Computed values

| Formula | Space group | Theory | Result |
|---|---|---|---|
| GaMnFe2 | I4/mmm, No. 139 | r²SCAN | calculated density 7.69 g/cm3 |
| CuNi4La | P-6m2, No. 187 | r²SCAN | La 5d electron count per atom (filled states) 2.5; normalized first moment of the occupied La 5d projected density of states about E_F -2.98 eV; La 4f electron count per atom (filled states) 0.3; normalized first moment of the occupied La 4f projected density of states about E_F -1.95 eV; Ni 3d electron count per atom (filled states) 8.9; normalized first moment of the occupied Ni 3d projected density of states about E_F -1.81 eV |
| MnAgCs2Se4 | Fddd, No. 70 | r2SCAN+rVV10 | resistivity × MFP, worst axis 862 ×10⁻¹⁶ Ω m²; spin polarisation of the current 99 % |
| Cu2Li2TeO6 | C2/m, No. 12 | r²SCAN | electron effective mass along [010] 10 m₀; electron mass 2° off the a-axis 21 m₀ |